crystal & case & method & remark & result \\
\hline
hexagonal gallium mononitride & Hg substitutional on Ga (HgGa), charge +1, spin 1, about Cs symmetry, nucleus: Ga with 4 N at 1.93 to 1.96 Å, 3.92 Å from the atom with the most spin, mean of 2 alike & PBEsol on HSE06 geometries & - & ⁶⁹Ga nuclear quadrupole coupling eQV_zz/h -7.53 MHz; Voronoi spin population of the atom 0.003 electrons \\
β-gallium sesquioxide & Li substitutional on Ga next to a F substitutional on O (LiGa–FO), charge +1, spin 1, on the Ga site with 4 O at a mean 1.84 Å and the O site with 3 Ga at a mean 1.91 Å, about Cs symmetry, nucleus: Ga with 4 O at 1.82 to 1.89 Å, 1.89 Å from the atom with the most spin, mean of 2 alike & hybrid DFT (HSE06) & the sign means little, as η is near 1 & ⁶⁹Ga nuclear quadrupole coupling eQV_zz/h 23.7 MHz; EFG asymmetry parameter η 0.97 \\